[r2SCAN+rVV10] bare TiN(100), RuO4 adsorbed on a full inhibitor layer of pivalic acid (bound by tBuCOOH → C5H9O2* + ½ H2; 3.9 per nm²), less one molecule per cell,, 1.78 nm² cell (remark: its electronic state is in doubt): shortest distance from the molecule's O to the surface's Ti = 1.78 Å, height of the precursor's Ru above the undisturbed layer's top heavy atom = -1.5 Å, net Bader charge of the adsorbed molecule = -1.67 e